Calculated properties

Task: estimate the EAM (force field) result for Co$_{2}$CuAg [P3m1].
Answer: cell volume per atom 13.0 Å^3/atom